{"formula": "PaReO6", "sg": "R-3", "xc": "r2SCAN", "density [g/cm³]": 6.92, "cohesive energy [eV/atom]": 6.40}
{"formula": "LiTaOF4", "sg": "I-4", "xc": "r2SCAN", "density [g/cm³]": 4.98, "cohesive energy [eV/atom]": 5.65}
{"formula": "BPt2", "sg": "P63/mmc", "xc": "r2SCAN", "density [g/cm³]": 17.36, "cohesive energy [eV/atom]": 6.04, "states at Fermi level [per eV per atom]": 0.604}
{"formula": "PdAuAl4", "sg": "R-3m", "xc": "r2SCAN", "density [g/cm³]": 6.46, "energy above competing phases [meV/atom]": 15, "cohesive energy [eV/atom]": 4.21, "states at Fermi level [per eV per atom]": 0.34}
{"formula": "CaSc2B6", "sg": "P6/mmm", "xc": "r2SCAN", "density [g/cm³]": 3.35, "energy above competing phases [meV/atom]": 53, "cohesive energy [eV/atom]": 5.93, "states at Fermi level [per eV per atom]": 0.20}
{"formula": "K2Pb2Se3", "sg": "R3", "xc": "PBEsol", "density [g/cm³]": 5.57}
{"formula": "MoO12Ti3Y2", "sg": "P-1", "xc": "r2SCAN", "density [g/cm³]": 4.92, "energy above competing phases [meV/atom]": 8, "cohesive energy [eV/atom]": 6.72}
{"formula": "B2CsNbO6", "sg": "Pmn21", "xc": "r2SCAN", "density [g/cm³]": 3.86, "energy above competing phases [meV/atom]": -12, "cohesive energy [eV/atom]": 6.37}
{"formula": "Br7CsSb2", "sg": "I4/mmm", "xc": "r2SCAN+rVV10", "density [g/cm³]": 4.52, "energy above competing phases [meV/atom]": 55, "cohesive energy [eV/atom]": 2.60}
{"formula": "BiCoTh", "sg": "F-43m", "xc": "r2SCAN", "density [g/cm³]": 11.56, "energy above competing phases [meV/atom]": 61, "cohesive energy [eV/atom]": 4.76}
{"formula": "P3Sr", "sg": "C2/m", "xc": "r2SCAN", "density [g/cm³]": 3.36, "states at Fermi level [per eV per atom]": 0.01}
{"formula": "CuP2", "sg": "P21/c", "xc": "r2SCAN", "density [g/cm³]": 4.35, "cohesive energy [eV/atom]": 3.72, "experiment": "density 4.2 g/cm³ (CuP2 type, 298 K)"}
{"formula": "HfOs3Ti2", "sg": "P-3m1", "xc": "r2SCAN", "density [g/cm³]": 15.11, "energy above competing phases [meV/atom]": 42, "cohesive energy [eV/atom]": 7.44, "states at Fermi level [per eV per atom]": 0.16}
{"formula": "Ba3NiO4", "sg": "Immm", "xc": "r2SCAN+U+rVV10", "density [g/cm³]": 6.41, "energy above competing phases [meV/atom]": 39}
{"formula": "AgNb3O9Zn", "sg": "Cc", "xc": "r2SCAN", "density [g/cm³]": 5.72, "energy above competing phases [meV/atom]": 50, "cohesive energy [eV/atom]": 5.92}
{"formula": "NNbS", "sg": "Pmmn", "xc": "r2SCAN+rVV10", "density [g/cm³]": 4.45, "cohesive energy [eV/atom]": 5.92}
{"formula": "P3SZr2", "sg": "P4mm", "xc": "PBEsol", "density [g/cm³]": 5.19, "states at Fermi level [per eV per atom]": 0.23}
{"formula": "defect chalcopyrite CdGa2S4", "sg": "I-4", "xc": "r2SCAN", "density [g/cm³]": 3.95, "energy above competing phases [meV/atom]": -30, "cohesive energy [eV/atom]": 3.50, "experiment": "density 3.97 g/cm³ (tetragonal chalcopyrite type, directly measured)"}
{"formula": "LiAu3", "sg": "I4/mmm", "xc": "PBEsol", "density [g/cm³]": 15.53, "states at Fermi level [per eV per atom]": 0.22}
{"formula": "As3Ca2Li3Mg", "sg": "R3m", "xc": "r2SCAN+rVV10", "density [g/cm³]": 3.22, "energy above competing phases [meV/atom]": 14, "cohesive energy [eV/atom]": 3.36}
{"formula": "SrCa3SnS5", "sg": "P1", "xc": "r2SCAN", "density [g/cm³]": 3.29, "cohesive energy [eV/atom]": 4.64}
{"formula": "La3Th", "sg": "R-3m", "xc": "r2SCAN", "density [g/cm³]": 7.62, "cohesive energy [eV/atom]": 4.41}
{"formula": "CSnZr2 MAX phase", "sg": "P63/mmc", "xc": "r2SCAN", "density [g/cm³]": 7.20, "states at Fermi level [per eV per atom]": 0.37, "experiment": "density 7.16 g/cm³"}
{"formula": "ZnCN2", "sg": "I-4m2", "xc": "r2SCAN", "density [g/cm³]": 3.37, "energy above competing phases [meV/atom]": 5, "cohesive energy [eV/atom]": 4.81}